With DFT-r2SCAN, we obtain for NbVCu in P21/m a G-modulus of 58.9 GPa, a Young's modulus E of 158 GPa, a negative ratio of transverse to axial strain of 0.34, a crystal density of 7.98 g cm⁻³, a K of 163 GPa and a universal anisotropy index A^U of 0.29.
With r²SCAN+rVV10 shifted to the HSE06 gap, we obtain for Rb2NbCl4F2 in C2/m a long-wavelength index of refraction of 1.69, a high-frequency dielectric constant ε_∞ of 2.85, a real part of the complex refractive index at 589 nm of 1.72, a birefringence Δn at long wavelengths of 0.093, an optical birefringence at 589 nm of 0.111 and a photon energy at which the direct absorption coefficient reaches 1 μm⁻¹ of 3.11 eV.